First-principles data

Formula & Symmetry & Case & Method & Remark & Result \\
\hline
isolated Mo adatom on 2 ML of pseudomorphic Zn on Cu(100) & - & - & RPBE & the same calculation in r2SCAN+rVV10 missed its lab check on metal adatoms; a lower site may have been missed; the adatom is metastable, as it's lower once it enters or rearranges the surface; the adatom is partly embedded, or the surface buckles under it; probably depends on the cell's size; functionals disagree on its spin; the added element's arrangement is assumed & adsorption energy from the free atom (negative if bound) -2.632 eV \\
rhombohedral lanthanum aluminate & R$\bar{3}$c & point defect Ge$_{\mathrm{La}}$ & HSE06 & this method missed its lab check & highest stable charge 1 e; lowest stable charge -1 e \\
carbon (C) & Fd$\bar{3}$m & B$_{\mathrm{C}}$–Al$_{\mathrm{C}}$ complex, C3v-symmetric defect, net charge -1 & HSE06 at r²SCAN's lattice & - & mean distance from B to 3 C neighbours (for the defect's B) 1.533 Å \\
2H-MoTe2 (P63/mmc) with Nb on 4.17% of the Mo sites (5.4×10²⁰ cm⁻³) & - & bulk layered crystal, periodic array of neutral dopants, at the undoped r2SCAN+rVV10 lattice, no spin-orbit coupling & LAK on r²SCAN+rVV10 geometries & the same calculation in HSE06 missed its lab check; the sampled k-points may miss some valleys & optical effective mass of the holes 1.26 m_e; unscreened plasma energy 0.770 eV \\
initially bare Rh(111), after adsorbing 12.1 O per nm² & - & 0.75 nm² cell & r²SCAN+rVV10 & a rebuilt layer, which a real surface needn't reach; r2SCAN+rVV10's magnetism here may be an artefact & mean Bader charge before the modification (surface Rh bonded to 2 O of the added atoms) -0.05 e; mean Bader charge after the modification (surface Rh bonded to 2 O of the added atoms) 0.47 e; mean length of the intact back bonds to Rh before the modification (surface Rh bonded to 2 O of the added atoms) 2.668 Å; mean length of the intact back bonds to Rh after the modification (surface Rh bonded to 2 O of the added atoms) 2.676 Å \\
bond-breaking step CH$_3$OH* → CH$_3$O* + hydrogen adatom on ruthenium (0001) with a preadsorbed CO density of 9.8 nm⁻² & - & periodic surface cell of 1.02 square nanometres & optB88-vdW//rev-vdW-DF2 & the same calculation in rev-vdW-DF2 missed its lab check on clean surfaces' barriers; the barrier may be too high, as the path starts above the reactants' lowest state & activation barrier from the adsorbed reactant 1.14 eV; reverse activation barrier from the separately adsorbed products 1.52 eV; energy of the transition state less that on the clean surface, both relative to the gas 0.03 eV \\
InGaZnO$_4$ in the amorphous phase & - & O atom (bonded to 1 In, 1 Ga and 1 Zn; 3.09 Å from the defect) at an O vacancy holding one H (charge -1; as H on metal; the missing O was bonded to 2 Ga and 1 Zn; nearest metals Ga at 1.4 Å, Zn at 1.9 Å, Ga at 2.3 Å, Ga at 3.0 Å and Zn at 3.4 Å) & LAK on r²SCAN geometries & such values missed their lab check; a learned potential made the glass; it may ionize in a larger cell; metals trap two of the electrons, and in HSE06 such forms are almost never as stable as charge +1 & quadrupole coupling C_Q of ¹⁷O 3.63 MHz \\
aqueous-phase attack of the H$_2$PO$_4$⁻ ion that cleaves the Si–N bond of Si(NHSiH$_3$)(NH$_2$)$_2$-NH$_2$ (a cluster representing silicon nitride) & - & 3 extra explicit H2O, [etchant] = 1 M, associative pathway & PBE0-D3(BJ)/SMD//B3LYP-D4 & this method missed its lab check & Gibbs energy of the reactant complex relative to the separated reactants (25 °C) 1.5 kJ/mol; Gibbs energy of the first transition state relative to the separated reactants (Si-O forms, 25 °C) 25.6 kJ/mol; Gibbs energy of the intermediate relative to the separated reactants (adduct, 25 °C) -23.0 kJ/mol; Gibbs energy of the second transition state relative to the separated reactants (Si-N breaks, 25 °C) -14.7 kJ/mol; Gibbs energy of the product complex relative to the separated reactants (25 °C) -60.8 kJ/mol \\
gallium arsenide (GaAs) & - & V$_{\mathrm{As}}$–Si$_{\mathrm{As}}$ complex, most stable geometry for each charge state & r2SCAN & - & transition level above valence band (+2/0) 0.04 eV; pressure coefficient of the transition level's height above the valence band (+2/0) -95 meV/GPa; pressure coefficient of the transition level's depth below the conduction band (+2/0) 205 meV/GPa \\
NH$_2$/NH-terminated β-Si$_3$N$_4$(0001) (6.0 and 6.0 nm⁻², respectively) & - & reaction N-H* + W(NtBu)2(NMe2)2 → N-W(NtBu)(NHtBu)(NMe2)2* (addition across a double bond), computational cell spanning 1.50 nm^2 & r²SCAN+rVV10 & - & length of the new H-N bond in the product 1.01 Å; length of the new W-N bond in the product 2.06 Å \\
indium zinc oxide (amorphous, 1 In per 2 Zn) & - & O atom (bonded to 2 In and 2 Zn; 3.99 Å from the defect) at interstitial H (charge +1; as a hydroxyl; nearest metals Zn at 2.5 Å, Zn at 2.5 Å, Zn at 2.7 Å, Zn at 2.7 Å and In at 2.8 Å) & r2SCAN & not checked against measurements; a learned potential made the glass; without the cell's charged background, about 0.2 eV higher per unit of positive charge; with the core hole its sign may differ & initial-state O 1s binding-energy shift (relative to its element's mean in the defect-free film) 0.00 eV; initial-state O 1s binding-energy shift (relative to the same atom without the defect) 0.30 eV \\
α-cristobalite SiO2(101) with 4.9 single silanols per nm² & - & reaction O-Ni(dmamp)* + H2O → O-Ni(OH)* + Hdmamp (co-reactant's ligand exchange; following O-H* + Ni(dmamp)2 → O-Ni(dmamp)* + Hdmamp; the grafted Ni is bonded to one O and one OH of the surface; dmamp = 1-dimethylamino-2-methyl-2-propoxo), 1.63 nm² cell & HSE06-D3(BJ)//r²SCAN+rVV10 & r2SCAN+rVV10 missed its lab check on barriers; a lower path may exist; a spin crossing wasn't calculated; its electronic state is in doubt; the reference surface isn't in its lowest form; the reference surface relaxed to a lower form & transition-state energy (relative to the separated reactants) 0.14 eV \\
(Bi, Na) co-doped SrZrO$_3$ perovskite (1 Bi and 1 Na on Sr sites per 8 f.u.) & - & stress-free P1 structure, lowest-energy arrangement identified & r²SCAN+rVV10 & not checked against measurements; functionals give different space groups & effective coordination number of Bi 5.2; largest displacement of Bi from its ideal site 0.42 Å; mean bond length of Na 2.550 Å; shortest bond of Na 2.380 Å; effective coordination number of Na 4.9; largest displacement of Na from its ideal site 0.14 Å \\
a Si dangling bond (backed by two Si and one Ge) with added NH2 near the interface of SiO2 on Si0.5Ge0.5(001) strained to Si & - & 0.8 Å into the Si0.5Ge0.5 from interface 2 & HISS & one site in one model; the site was built around H, so may be tight; a lower structure may be missing; its depth differs with its charge; not checked against measurements & binding energy (positive if bound) relative to a free NH2 radical (charge 0 before and after) 3.52 eV; binding energy (positive if bound) relative to a free NH2 radical (Fermi level at the VBM of Si0.5Ge0.5) 3.52 eV; binding energy (positive if bound) relative to a free NH2 radical (Fermi level at mid-gap of Si0.5Ge0.5) 3.52 eV; binding energy (positive if bound) relative to a free NH2 radical (Fermi level at the CBM of Si0.5Ge0.5) 3.26 eV \\
bare TiO$_2$ rutile (110) surface & - & surface Ti atom (bonded to 5 O, and to Cl of the adsorbate; 0.9 Å below the adsorbate-free surface's top heavy atom) beside reacted MoO2Cl2 (split into ClMoO2 (on O and Ti) and Cl (on Ti)), coverage 0.87 × 10¹⁴ cm⁻² & r²SCAN ΔSCF on r²SCAN+rVV10 geometries & its lab check passed, but had no case like this; other products may be lower; less sure, as electrons probably drifted into a level that the hole pulls down; less sure for a transition metal in a compound & core-level Ti 2p3/2 binding-energy shift (relative to the substrate's own line) 0.17 eV; final-state (screening) part of the Ti 2p3/2 shift (relative to the substrate's own line) 0.04 eV \\
pentatitanium trisilicide (Ti$_5$Si$_3$) & P6$_3$/mcm & interstitial hydrogen (H$_{\mathrm{i}}$) diffusion, over-barrier hopping only, along [001], where transport is fastest, 1 bar H$_2$ atmosphere, treated as an ideal dilute solution without compound formation & r²SCAN+rVV10 + harmonic transition-state theory on rescaled r²SCAN geometries and vibrations & not checked against measurements; beyond the dilute limit, so only a formal value & log10 of the permeability in atoms/(m s) (100 °C) 21.7; log10 of the permeability in atoms/(m s) (400 °C) 20.2; log10 of the permeability in atoms/(m s) (800 °C) 19.6 \\
Sr-substituted polar orthorhombic Hf$_{0.5}$Zr$_{0.5}$O$_2$ with Sr on 3.12% of cation sites and 1.56% of the O sites vacant to compensate it & - & (111) layer under equibiaxial strain of +1%, one Zr$_{16}$Hf$_{15}$SrO$_{63}$ special quasi-random cell, domain-wall-free polarization reversal through the tetragonal phase & PBEsol & the same calculation in r2SCAN+rVV10 missed its lab check; real films switch at far lower fields & intrinsic coercive field from the path's steepest slope (forward) 10.2 MV/cm; intrinsic coercive field from the path's steepest slope (backward) 7.7 MV/cm \\
amorphous silicon oxycarbide with 9% C and no H & - & - & r²SCAN+rVV10 & the glass is a bond-switching model & density 2.38 g/cm³ \\
arsenic-vacancy–chlorine complex near the interface of Al$_2$O$_3$-capped cation-terminated In$_{0.5}$Ga$_{0.5}$As(001) & - & 2.0 Å beneath interface 1 in In$_{0.5}$Ga$_{0.5}$As, upper cation-terminated (001) In$_{0.5}$Ga$_{0.5}$As–Al$_2$O$_3$ interface & r2SCAN & one site in one model; one charge is only metastable; the same calculation in HSE06 missed its lab check & transition level above valence band of In0.5Ga0.5As (+2/+1) 0.67 eV; transition level above valence band of In0.5Ga0.5As (+2/0) 0.38 eV \\
α-alumina & - & O$_{\mathrm{i}}$–Hf$_{\mathrm{Al}}$ complex, charge 0, spin 1/2, about C1 symmetry, nucleus: Al with 6 O at 1.83 to 2.03 Å, 1.91 Å from the atom with the most spin & PBEsol on HSE06 geometries & this charge is never the stable one & quadrupole coupling eQVzz/h of ²⁷Al 4.70 MHz; net spin on the atom (in its Voronoi cell) -0.003 electrons \\
amorphous In-Ga-Zn oxide (In:Ga:Zn = 2:3:1) & - & O atom (bonded to 1 In and 2 Ga at 1.84 to 2.16 Å), defect-free, quenched sample 6 & LAK on r²SCAN geometries & such values missed their lab check; a learned potential made the glass & quadrupole coupling C_Q of ¹⁷O 4.71 MHz \\
pristine TiN(100) & - & Si atom (bonded to 2 C and 2 Cl, and to N of the surface) of intact adsorbed SiMe2Cl2, coverage 0.86 × 10¹⁴ cm⁻² & RPBE ΔSCF on r²SCAN+rVV10 geometries & its lab check passed, but had no case like this; partly dissociated, with a bond stretched by over 18%; at best metastable, as a reacted form is lower & core-level Si 2p3/2 binding energy (from the Fermi level, calibrated to one measured line) 102.05 eV \\
the reaction CoH(PF3)4(g) + 2 SiH3N(CH3)2(g) → CoSi2(s) + 4 PF3(g) + 2 CH3NCH2(g) + 9/2 H2(g) & - & - & r²SCAN+rVV10//rev-vdW-DF2 & this method missed its lab check, putting depositions too far uphill & electronic reaction energy 4.49 eV; reaction free energy with each gas at 1 bar (200 °C) -1.14 eV; reaction free energy with each gas at 1 bar (300 °C) -2.16 eV; reaction free energy with each gas at 1 bar (400 °C) -3.17 eV \\
baddeleyite (zirconia) & - & Ga$_{\mathrm{Zr}}$–C$_{\mathrm{O}}$ complex, charge 0, spin 1/2, on the O site with 3 Zr at a mean 2.09 Å, about C1 symmetry, nucleus: O with 1 C at 1.43 Å and 3 Zr at 2.17 to 2.30 Å, 1.43 Å from the atom with the most spin & DD-PBE0 on HSE06 geometries & this charge is never the stable one & isotropic ¹⁷O hyperfine coupling a -8.92 MHz; axial ¹⁷O hyperfine coupling b (A∥ = a + 2b) -15.0 MHz; quadrupole coupling eQVzz/h of ¹⁷O -6.39 MHz; net spin on the atom (in its Voronoi cell) 0.092 electrons \\
monoclinic hafnium oxide & P2$_1$/c & O$_{\mathrm{i}}$–Sn$_{\mathrm{Hf}}$ complex, charge -1, spin 1/2, about C1 symmetry, nucleus: Hf with 8 O at 2.05 to 2.33 Å, 2.18 Å from the atom with the most spin & r²SCAN on HSE06 geometries & this charge is never the stable one; the isotropic part lacks core polarization & isotropic ¹⁷⁷Hf hyperfine coupling a -19.3 MHz; axial ¹⁷⁷Hf hyperfine coupling b (A∥ = a + 2b) -0.64 MHz \\
H interstitial in amorphous In-Sn-Zn-O (In:Sn:Zn = 4:1:1) & - & sample #2, 150 atoms & r2SCAN & a learned potential made the glass; not checked against measurements; the RPA puts such levels lower in energy & transition level below conduction band (+1/-1, between each charge's most stable site, counting only the hydride at -1) -1.39 eV \\
beta-Ga2O3 & C2/m & As on Ga's site, charge +1, spin 1/2, on the Ga site with 4 O at a mean 1.84 Å, about Cs symmetry, nucleus: Ga with 6 O at 1.92 to 2.11 Å, 3.54 Å from the atom with the most spin, mean of 2 alike & HSE06 & this charge is never the stable one; the isotropic part lacks core polarization & principal ⁶⁹Ga hyperfine value (smallest in size) 49.8 MHz; principal ⁶⁹Ga hyperfine value (middle in size) 50.2 MHz; principal ⁶⁹Ga hyperfine value (largest in size) 56.5 MHz \\
the reactant complex of the gas-phase abstraction Ir(MeCp)(chd) + Cl → Ir(cyclo[CH2CHCHCHCHCH])(MeCp) + HCl & - & doublet; chd: 1,3-cyclohexadiene & ωB97X-D3(BJ) & - & entropy at 298 K and 1 bar relative to the separated reactants -111.2 J/(mol K); Ir-Cl distance (additional bond between the two reactants) 2.32 Å; Ir-Cl Mayer bond order (additional bond between the two reactants) 0.78; total Hirshfeld charge on the first reactant's atoms 0.27 e; net spin population on the first reactant's atoms 0.92 \\
initially clean Al(110) with 6.7 Cl atoms added per nm² & - & recoil ejection of Cl from the surface, primary knock-on atom Cl in the topmost position, 1 Cl–Al bond to the slab, directed along the normal toward vacuum, 0.90 nm² cell, 0 K & PBEsol on r²SCAN geometries & the same calculation in r2SCAN missed its lab check on differences between elements' cohesive energies & frozen-atom removal energy (to take neutral Cl far away with every atom frozen) 3.85 eV \\
amorphous In-Ga-Zn-O (In:Ga:Zn = 3:1:1) & - & Ga atom (bonded to 4 O at 1.81 to 1.86 Å), quenched sample no. 8, free of defects & LAK on r²SCAN geometries & such values missed their lab check; a learned potential made the glass; the sign means little, as η is near 1 & quadrupole coupling C_Q of ⁷¹Ga 11.4 MHz \\
short-circuited V(001)/PbZr$_{0.5}$Ti$_{0.5}$O$_3$(001)/V(001) capacitor with a tetragonal P4mm film & - & 16 cation planes thick, ending in (Zr,Ti)O2 below and PbO above, ordered alloy, bcc V strained to fit the film, single domain & r²SCAN+rVV10 & not checked against measurements; the electrode is strained by up to 5.3%; an interface reacted; an energy is sensitive to spin & energy difference between the polarities (polarized up minus down) 0.67 J/m² \\
amorphous In-Ga-Zn-O (In:Ga:Zn = 1:1:2) & - & metal with a share of the trapped electrons at an O vacancy (charge 0) & LAK on r²SCAN geometries & such values missed their lab check, which had only other elements; a learned potential made the glass; some sites may ionize in a larger cell; some sites aren't minima in HSE06; some sites include a lasting rearrangement of the glass & size of the quadrupole coupling C_Q of ¹¹⁵In (mean over 17 sites where that is In) 265 MHz; size of the quadrupole coupling C_Q of ¹¹⁵In (lowest of 17 sites where that is In) 94 MHz; size of the quadrupole coupling C_Q of ¹¹⁵In (highest of 17 sites where that is In) 438 MHz; scatter (1σ) of the size of the quadrupole coupling C_Q of ¹¹⁵In (over 17 sites where that is In) 103 MHz; size of the quadrupole coupling C_Q of ¹¹⁵In (mean over the 12 sites where it's bonded to 4 O) 273 MHz; size of the quadrupole coupling C_Q of ¹¹⁵In (mean over the 3 sites where it's bonded to 5 O) 179 MHz \\